{"formula": "RhAuZn", "sg": "P63/mmc", "xc": "r²SCAN", "resistivity–mean free path product along the worst axis [×10⁻¹⁶ Ω m²]": 29.2}
{"formula": "VRhPdAu", "sg": "P4mm", "xc": "r²SCAN", "resistivity–mean free path product along the worst axis [×10⁻¹⁶ Ω m²]": 25.8}
{"formula": "Hf₄Mo₂Ga₃C₃", "sg": "C2/c", "xc": "r²SCAN", "resistivity–mean free path product along the worst axis [×10⁻¹⁶ Ω m²]": 52.1}
{"formula": "RhPt₂Ge₄", "sg": "R-3m", "xc": "r²SCAN", "resistivity–mean free path product along the worst axis [×10⁻¹⁶ Ω m²]": 20.2}
{"formula": "Sc2Ni3PtSi4", "sg": "P-4m2", "xc": "r²SCAN", "resistivity–mean free path product along the worst axis [×10⁻¹⁶ Ω m²]": 19.9}
{"formula": "TiSn₂", "sg": "I4/mcm", "xc": "r²SCAN", "resistivity–mean free path product along the worst axis [×10⁻¹⁶ Ω m²]": 20.8}
{"formula": "NiB", "sg": "P2₁2₁2₁", "xc": "r²SCAN", "resistivity–mean free path product along the worst axis [×10⁻¹⁶ Ω m²]": 17.7}
{"formula": "MoMnGa", "sg": "I4mm", "xc": "r²SCAN", "resistivity–mean free path product along the worst axis [×10⁻¹⁶ Ω m²]": 596}
{"formula": "BaCoAl₄Si₂", "sg": "P4/mmm", "xc": "r²SCAN", "resistivity–mean free path product along the worst axis [×10⁻¹⁶ Ω m²]": 28.1}
{"formula": "Zr₃Ir₂Cu", "sg": "Cmmm", "xc": "r²SCAN", "resistivity–mean free path product along the worst axis [×10⁻¹⁶ Ω m²]": 12.3}
{"formula": "Sc₃MgO", "sg": "Cmcm", "xc": "r²SCAN", "resistivity–mean free path product along the worst axis [×10⁻¹⁶ Ω m²]": 57.4}
{"formula": "Mg₅Ir", "sg": "C2/m", "xc": "r²SCAN", "resistivity–mean free path product along the worst axis [×10⁻¹⁶ Ω m²]": 22.3}